{"compound": "Bi₂Zn₂Ba", "space_group": "I4/mmm", "method": "SG4", "density of states N(E) averaged over approximately E_F ± 0.4 eV [states/eV per atom]": 0.282}
{"compound": "FeB-type ZrGe", "method": "vdW-DF3-opt1", "density of states N(E) averaged over approximately E_F ± 0.4 eV [states/eV per atom]": 0.338}
{"compound": "MgCdGe2P4", "space_group": "R3m", "system": "1 + 1 superlattice", "method": "GGA-PBEsol", "density of states N(E) averaged over approximately E_F ± 0.4 eV [states/eV per atom]": 0.235}
{"compound": "ZrV2C", "space_group": "Cmcm", "method": "revTPSS", "density of states N(E) averaged over approximately E_F ± 0.4 eV [states/eV per atom]": 0.825}
{"compound": "AuTiGeSi", "space_group": "P4/nmm", "method": "revTPSS", "density of states N(E) averaged over approximately E_F ± 0.4 eV [states/eV per atom]": 0.510}
{"compound": "Mo4Co2CuNi", "space_group": "Pmm2", "system": "2 + 2 superlattice", "method": "HSE", "density of states N(E) averaged over approximately E_F ± 0.4 eV [states/eV per atom]": 0.571}
{"compound": "PbSnZr₆", "space_group": "P3̄m1", "system": "(2,2) superlattice", "method": "optB88-vdW", "density of states N(E) averaged over approximately E_F ± 0.4 eV [states/eV per atom]": 1.012}
{"compound": "YAgGe", "space_group": "P63/mmc", "method": "HSE", "density of states N(E) averaged over approximately E_F ± 0.4 eV [states/eV per atom]": 0.232}